Calculated properties

According to vdW-DF3-opt2, Au$_7$Cu (I4/mmm) has a V/N of 16.8 Å^3/atom.

According to LAK, Ba$_2$OsBiO$_6$ (R$\bar{3}$) (remark: doubtful: the run may have ended in a false, metastable or unconverged electronic or spin state) has a maximum local spin moment of 0.000 μB.

According to PET-OMat-S (machine-learned potential), Zr2NbRh2 (Immm) has a lowest optical-branch frequency at the BZ center (negative for an imaginary mode) of 74.33 cm-1.

At the HSE06 level, Na$_2$OsCl$_6$ (R$\bar{3}$) ((0001) in-plane biaxial strain of -1.5%) shows a maximum local spin moment of 1.619 μB.

According to r2SCAN, Y$_2$TaCo$_2$ (Immm) (+3% (001) biaxial strain, out-of-plane dimension fixed) has a mean nearest-neighbour (NN) spacing of 2.698 Å, a minimum distance from Ta to its nearest neighbors of 2.503 Å and a distance from Ta to its farthest first-shell neighbor of 2.503 Å.

According to LDA, TiNbCo$_6$ (Fm$\bar{3}$m) has an E$_{form}$ of -0.32 eV per atom.

According to PBEsol, Mn$_3$ZnGe$_2$ (P6/mmm) (fixed Mn$_3$SnGe$_2$ cell) has a mean nearest-neighbour (NN) spacing of 2.494 Å and a ⟨d⟩ from the Zn site to its 6 NNs of 2.612 Å.

According to r2SCAN, MoRh (P4/mmm) (-2.4% (001) biaxial strain, out-of-plane dimension fixed) has an average DOS within approximately ±0.2 eV of the Fermi level of 0.481 states/eV per atom, an average Fermi velocity of 7.933 10⁵ m/s, an E(ε) − E(0) of 37.01 meV/atom and a half-trace of the in-plane stress tensor (compression negative) of -18.02 GPa.

According to HSEsol, Sb$_2$AsS$_2$ (C2/m) ((001) in-plane biaxial strain of +0.75%) has a calculated E$_g$ of 0.55 eV.

At the LDA level, Pb$_5$S$_2$SeTe$_2$ (I4mm) shows a V/N of 29.0 Å^3/atom.

At the r2SCAN level, MgMnRhPt (F$\bar{4}$3m) shows a net magnetic moment μ of 1.15 μ_B/atom.

At the SevenNet-0 (machine-learned potential) level, Zr$_6$GaP$_2$ (P$\bar{6}$2m) shows a lowest optical-branch frequency at the BZ center (negative for an imaginary mode) of 79.62 cm-1.

According to PBEsol+DMFT, BaCr$_2$O$_4$ (I4$_1$/amd) (fixed BaMo$_2$O$_4$ cell) has a largest long-lived d-shell local moment in the paramagnetic state of 3.005 μB and a maximum equal-time d-shell moment of 3.132 μB.

At the r²SCAN0 level, C$_5$RuSe$_5$ (C2/c) shows a calculated smallest direct gap of 2.728 eV.

According to r2SCAN, SrCoPdO$_6$ (P$\bar{3}$1m) (under uniaxial strain of -1% in the [0001] direction) has a maximum local spin moment of 1.149 μB and a uniaxial tensile stress (negative in compression) of -0.830 GPa.

According to HSE06+D3(BJ), C$_9$H$_9$ClO$_3$ (P2$_1$) (0.5 GPa) has a calculated E$_g$ of 4.26 eV.

According to PBEsol, NaSbSe2 (R-3m) has an E$_{form}$ of -0.63 eV per atom.

According to DD-PBE0, Be$_4$CdS$_5$ (P3m1) has a calculated smallest direct gap of 2.351 eV.

According to LDA (VWN), Zr$_3$Fe$_2$Cu (Cmmm) has an average DOS within approximately ±0.2 eV of the Fermi level of 0.731 states/eV per atom.

According to rVV10, Re$_2$Sn$_2$S$_7$Se (P3m1) has a net magnetic moment μ of 0.14 μ_B/atom.

At the SCAN+rVV10 level, Fe$_5$Co$_3$ (I4/mmm) (remark: doubtful: it includes the strain energy of another functional's geometry) shows an E$_{form}$ of -0.21 eV per atom.

According to r2SCAN, VWB$_4$ (Pmmm) has a lattice parameter a of 3.029 Å, a b of 3.124 Å, a unit-cell parameter c of 5.248 Å, a calculated density of 9.298 g/cm3, a mean nearest-neighbour (NN) spacing of 1.930 Å and a minimum distance from W to its nearest neighbors of 2.355 Å.

At the PBEsol level, Ga$_3$Se$_2$S (Immm) shows a V/N of 19.2 Å^3/atom.

According to PBEsol+D3(BJ), GeF4 (C2/c) has a conduction-band effective mass of 0.70 m_0.